TlCmS2 [R-3m]
functional: r2SCAN+rVV10
total moment μ_tot: 0.00 μB per formula unit

SrRhPdSn2 [I-4m2]
functional: r²SCAN
number of electrons in occupied 4d states per Rh atom: 8.6
occupied Rh 4d band center relative to the Fermi level: -2.23 eV
number of electrons in occupied 4d states per Pd atom: 9.4
occupied Pd 4d band center relative to the Fermi level: -3.36 eV
number of electrons in occupied 5s states per Sn atom: 1.5
occupied Sn 5s band center relative to the Fermi level: -7.74 eV

K17Fe5O16 [Cm]
functional: r2SCAN+U
minimum Fe–O interatomic distance: 1.87 angstrom
minimum K–O interatomic distance: 2.55 angstrom

LaHf2Ni9 [R-3m]
functional: r²SCAN
magnetization M: 0.0 μB per atom

Sc4GaAsTe2 [P2/m]
functional: r²SCAN
avg. Bader vol. (Sc): 12.1 Å3
avg. Bader vol. (Ga): 31.6 Å3
avg. Bader vol. (As): 31.8 Å3
avg. Bader vol. (Te): 37.1 Å3

Mg3PdGa3 [C2/m]
functional: r²SCAN
reflectivity (450 nm): 71 %
reflectivity (550 nm): 69 %
reflectivity (633 nm): 70 %
reflectivity (650 nm): 71 %

GdHCl2 [P63/mmc]
functional: r2SCAN+rVV10
zz component of the Gd electric-field-gradient tensor in its principal axis system: 12.8 ×10²¹ V/m²
asymmetry parameter η of the Gd EFG tensor: 0.00
abs(C_Q) for Gd: 393 MHz
Gd NQR frequency ν_NQR (highest line): 196 MHz
zz component of the H electric-field-gradient tensor in its principal axis system: -0.54 ×10²¹ V/m²
asymmetry parameter η of the H EFG tensor: 0.00

SrLa2B18 [P4/mmm]
functional: r²SCAN
modulus of rigidity: 134 GPa
E: 320 GPa
Poisson's ratio: 0.19
D_calc: 4.30 g cm⁻³
bulk modulus of elasticity: 172 GPa
A^U: 1.0

AgNbO3 [R-3]
functional: r²SCAN
conduction-band effective mass: 2.00 m_e

Pt7Sn [Fm-3m]
functional: r²SCAN
remark: metallic, and in good metals electrons carry most of the heat
electronic thermal conductivity LσT at 300 K (Wiedemann–Franz): 25 W m⁻¹ K⁻¹
bulk-to-shear modulus ratio: 5.01
P-wave velocity V_P: 3.98 km s⁻¹
S-wave velocity V_S: 1.58 km s⁻¹
Debye sound velocity v_D: 1.79 km s⁻¹
Debye temperature: 212 K
minimum lattice thermal conductivity κ_min: 0.63 W m⁻¹ K⁻¹

Y2Pd21Si6 [Fm-3m]
functional: r²SCAN
Drude plasma energy ħΩ_p: 2.78 eV
v_F,rms: 2.94 ×10⁵ m/s
resistivity–mean free path product (ρλ): 21.8 ×10⁻¹⁶ Ω m²

Li2SnP2O7 [P-1], 119Sn Mössbauer parameters
functional: r²SCAN
isomer shift at Sn nuclei (CaSnO3 or SnO2 standard): 4.05 mm/s
quadrupole splitting (QS) at the Sn site: 1.12 mm/s
zz component of the Sn electric-field-gradient tensor in its principal axis system: -13.1 ×10²¹ V/m²
asymmetry parameter η of the Sn EFG tensor: 0.43

LiMoF6 [C2/m]
functional: r2SCAN+U
calculated electronic band gap: 1.6 eV

Rb3Ac2PuTe6 [C2/m]
functional: r2SCAN+rVV10 shifted to the HSE06 gap
refractive index n for 589 nm light polarised normal to (001): 2.26
b-axis refractive index at 589 nm: 2.44
refractive index for 589 nm light polarised parallel to the a-axis: 2.44

ZrTa2Ru [Immm]
functional: r²SCAN
unscreened intraband plasma energy: 5.40 eV
minimum unscreened plasma energy over polarizations: 4.06 eV
lowest volume plasmon energy E_p: 20.56 eV
solar absorptance of an opaque sample: 39 %
daylight transmission at 10 nm thickness: 14 %
spectral width of the hyperbolic regime: 0.00 eV

EuGa2Te4 [Cccm]
functional: r2SCAN+rVV10
average net Bader charge per Eu atom: 1.46 e
average net Bader charge per Ga atom: 0.69 e
average net Bader charge per Te atom: -0.71 e